Computed values

Within PBEsol, the (11-20) surface of NiCu2Al (space group R3m) (3.9 Å film) is found to have a work function of 4.51 eV.

Nb4V3MoCr16 (space group P-43m) was studied in r2SCAN (remark: doubtful: the reference from which the result counts may be unsound), where its formation enthalpy equals 0.21 eV per atom.

MgZn4S4Se (space group Imm2) was studied in PBEsol, where its calculated E_gap equals 1.94 eV.

KNa2Cu3P2 (space group R-3m) was studied in r2SCAN, where its a-axis length equals 5.266 angstrom and its c-axis length equals 19.44 angstrom.

Rb2NaHgF6 (space group I4/m) was studied in vdW-DF3-opt1, where its density of states N(E) averaged over approximately EF ± 0.4 eV equals 0.504 states/eV per atom.

A neutral O vacancy (site 1 of 3) in AgInSe2O8 (space group C2/m) (36-atom supercell, elemental reference states) was studied in SevenNet-l3i5 (machine-learned potential), where its defect formation energy equals 0.66 eV.

A neutral N vacancy (site 1 of 2) in Hf4CN3 (space group P4/mmm) (32-atom supercell, elemental reference states) was studied in SCAN+rVV10 (remark: doubtful: it includes the strain energy of another functional's geometry), where its defect formation energy equals 3.87 eV.

Within r²SCAN+D3(BJ), Al3PAsSb (space group C2221) (remark: doubtful) is found to have an electron effective mass m* of 0.31 mₑ.